{"formula": "elementary step *RuOF4 + *AlH3 → *AlH3F + *RuOF3 on the Ru(0001) surface", "xc": "rev-vdW-DF2", "remark": "this method puts whole depositions too far uphill", "ΔE_rxn (species adsorbed separately) [eV]": -2.28}
{"formula": "amorphous SiCN:H with a hydrogen content of 39 at.% (simulation cell Si36N22C28H54)", "case": "reaction Si-CH3 + HF → Si-F + CH4 of one molecule with one Si-CH3 bond, for one 1.85 Å Si–C bond selected for low product energy, attacked Si coordinated by 2 N and 2 C, leaving C by 3 H and 1 Si, at 108°, 110° and 114° to the breaking bond", "xc": "rev-vdW-DF2 on r2SCAN+rVV10 geometries", "remark": "the same calculation in r2SCAN+rVV10 missed its lab check on reaction energies; the glass is a bond-switching model", "net reaction energy (zero at infinitely separated molecule and glass, byproduct evolved as free gas, exothermic negative) [eV]": -2.09}
{"formula": "reaction Mo(OH)* → Mo* + OH* on Mo/N-terminated β-Mo2N(001)", "xc": "RPBE//rev-vdW-DF2", "remark": "this method puts whole depositions too far uphill", "ΔE_rxn (species adsorbed separately) [eV]": 0.99}
{"formula": "amorphous HfO2 with 6.7×10¹⁴ OH/cm²", "case": "reaction [C4H10O3P]H* + Hf(NMe2)4 → [C4H10O3P]Hf(NMe2)3* + HNMe2 (Hf(NMe2)4 = tetrakis(dimethylamido)hafnium) at a full inhibitor layer of butylphosphonic acid (bound by BuPO3H2 + OH* → PC4H10O3* + H2O; 3.3 per nm²), 1.19 nm² supercell", "xc": "optB88-vdW//r2SCAN+rVV10", "remark": "not checked against measurements; one patch of a glass that a learned potential made", "ΔE_rxn (separated reactants → adsorbed products) [eV]": -1.46}
{"formula": "cyclo[CCHCHCHCHCH]* + O* → cyclo[CCCHCHCHCH]* + OH* on Mo(321)", "xc": "r2SCAN+rVV10//rev-vdW-DF2", "remark": "not checked against measurements", "ΔE_rxn (species adsorbed separately) [eV]": 0.19}
{"formula": "SiH3Cl(ads) → SiH3(ads) + Cl(ads) on C54-TiSi2(131) (Si/Ti termination, a < b < c)", "xc": "optB88-vdW//rev-vdW-DF2", "remark": "not checked against measurements", "ΔE_rxn (species adsorbed separately) [eV]": -1.12}
{"formula": "the reaction AlH(N(CH3)2)* → Al(N(CH3)2)* + H* on Al/Ir-terminated IrAl(110)", "xc": "r2SCAN+rVV10//rev-vdW-DF2", "remark": "this method puts whole depositions too far uphill; a bond is so stretched that an adsorbate may be little more than its pieces", "ΔE_rxn (species adsorbed separately) [eV]": -0.08}
{"formula": "a-Si3N4 slab terminated by NH2 (4.3 nm⁻²) and NH (4.3 nm⁻²)", "case": "reaction triazole → C2H2N3* + H* (by N-H scission, opening one of the surface's Si-N bonds; triazole = 1,2,4-triazole), 1.16 nm² supercell", "xc": "r2SCAN+rVV10", "remark": "not checked against measurements; its edge-sharing tetrahedra may be unusually reactive; one patch of a glass that a learned potential made; the slab has a lower form", "ΔE_rxn (separated reactants → adsorbed products) [eV]": -0.95}
{"formula": "clean Cu(111) surface", "case": "reaction acetone → C3H5O* + H* (by C-H scission), 0.88 nm² supercell", "xc": "optB88-vdW//r2SCAN+rVV10", "remark": "not checked against measurements", "energy change from isolated reactants to adsorbed products, surface annealed [eV]": -0.06}
{"formula": "reaction Al(EtCp)I* → Al(EtCp)* + I* on Al/Ni-terminated NiAl(110)", "xc": "optB88-vdW//rev-vdW-DF2", "remark": "this method puts whole depositions too far uphill", "ΔE_rxn (species adsorbed separately) [eV]": -0.42}
{"formula": "the reaction SiHOCH(CH2N(CH3)2)(CH3)* → dmap* + SiH* on Ni/Si-terminated NiSi(010) (axes b < a < c)", "case": "dmap: 1-dimethylamino-2-propoxide", "xc": "rev-vdW-DF2", "remark": "not checked against measurements", "ΔE_rxn (species adsorbed separately) [eV]": -0.45}
{"formula": "otherwise clean Si(001)-2×1 with its in-plane lattice constant strained by +1.5%", "case": "reaction SiH2* → SiH* + H* (decomposition of an adsorbed fragment; the group's H moves to a surface Si atom that is bonded to its site) bridging neighbouring atoms of two dimers in one row (Si and Si), 2.44 nm² surface cell", "xc": "r2SCAN+rVV10", "remark": "not checked against measurements; a bare dimer is flat rather than buckled in some state; on this stretched face a flat dimer may be lower", "reaction energy to the product, at the best site found [eV]": -0.40}
{"formula": "clean MgO(100) slab", "case": "ligand transfer O* + SOCl2 → O-SOCl* + Cl*, which hands Cl to a top Mg atom (originally bonded to 5 O), 1.41 nm² surface cell", "xc": "HSE06-D3(BJ)//r2SCAN+rVV10", "remark": "not checked against measurements; the ligand ends on another atom", "reaction energy with the separated reactants as the zero of energy [eV]": -1.40}
{"formula": "reaction CpH* → (Cp)* + H* on Si-terminated ZrSi2(021) (axes c < a < b)", "xc": "r2SCAN+rVV10//rev-vdW-DF2", "remark": "not checked against measurements", "ΔE_rxn (species adsorbed separately) [eV]": 0.00}
{"formula": "clean W(110) surface", "case": "reaction [CH3O3S]* + HfCl4 → Cl* + [CH3O3S]HfCl3* at a full inhibitor layer of methanesulfonic acid (bound by MeSO3H → CH3SO3* + ½ H2; 6.1 per nm²), less one molecule per cell,, 1.48 nm² supercell", "xc": "optB88-vdW//r2SCAN+rVV10", "remark": "not checked against measurements", "ΔE_rxn (separated reactants → adsorbed products) [eV]": -0.70}
{"formula": "the reaction CNH2* → CNH* + H* on Al/Rh-terminated RhAl(110)", "xc": "RPBE//rev-vdW-DF2", "remark": "not checked against measurements", "ΔE_rxn (species adsorbed separately) [eV]": -0.14}
{"formula": "the reaction SiI3CH2CHCH2* → CH2CHCH2* + SiI3* on Si-terminated IrSi(011) (axes b < a < c)", "xc": "optB88-vdW//rev-vdW-DF2", "remark": "not checked against measurements", "ΔE_rxn (species adsorbed separately) [eV]": -1.37}
{"formula": "elementary step MoH2* + * → MoH* + H* on Mo3Si(110) with Si termination", "xc": "rev-vdW-DF2", "remark": "this method puts whole depositions too far uphill", "ΔE_rxn (species adsorbed separately) [eV]": 0.16}
{"formula": "surface reaction CH2CHC_ads → CHCHC_ads + H_ads on single-crystal Rh(111)", "xc": "rev-vdW-DF2", "remark": "not checked against measurements", "ΔE_rxn (species adsorbed separately) [eV]": 0.02}
{"formula": "TiN(100) (clean surface)", "case": "reaction WF6 → WF5* + F*, 1.16 nm² supercell", "xc": "r2SCAN+rVV10", "remark": "not checked against measurements; the path was followed in a higher electronic state", "ΔE_rxn (separated reactants → adsorbed products) [eV]": -4.99}
{"formula": "bare rutile-phase TiO2(110) slab", "case": "etch step *OH + *OH → *O + H2O(g) (H2O forming from OH and a neighbouring OH; once the site has reacted with 2 HF), 1.15 nm² surface cell", "xc": "RPBE//r2SCAN+rVV10", "remark": "not checked against measurements; other bonds change too; sensitive to the slab's thickness; the initial surface may have a lower form", "reaction energy to separated products at the most favorable site found [eV]": 0.29}
{"formula": "bond-breaking step that turns adsorbed SiH2N(CH3)2 into adsorbed SiHN(CH3)2 plus hydrogen adatom on Co/Si-terminated CoSi(100)", "xc": "RPBE//rev-vdW-DF2", "remark": "not checked against measurements", "ΔE_rxn (species adsorbed separately) [eV]": 0.28}
{"formula": "H-covered Si0.5Ge0.5(100) surface (2×1, 1 H on each dimer atom)", "case": "etch step F2(g) → F (on a further Si) + F (on the site's own Si), with the surface's Ge-Si (the named bond) parted (the first reaction of F2 near the Si-Ge back bond of (*Ge)2(*GeH)SiH), at a site with one Ge that starts bonded to Si at 2.39, Si at 2.40, Si at 2.44 and Ge at 2.45 Å, 1.22 nm² cell", "xc": "HSE06-D3(BJ)//r2SCAN+rVV10", "remark": "not checked against measurements; one random arrangement of the alloy", "product energy minus the sum of the isolated reactant energies [eV]": -5.66}
{"formula": "amorphous SiO2 with 4.1 OH per nm²", "case": "reaction O-H* + Ru(tmm)(CO)3 → O-Ru(CO)3(tmm·H)* (Ru(tmm)(CO)3 = tricarbonyl(trimethylenemethane)ruthenium) at a full inhibitor layer of trimethoxy(propyl)silane (bound by Si(nPr)(OMe)3 + H* → SiC5H13O2* + CH4O; 2.8 per nm²), less one molecule per cell,, 1.45 nm² cell", "xc": "optB88-vdW//r2SCAN+rVV10", "remark": "not checked against measurements; one patch of a glass that a learned potential made; the slab has a lower form", "ΔE_rxn (separated reactants → adsorbed products) [eV]": -0.61}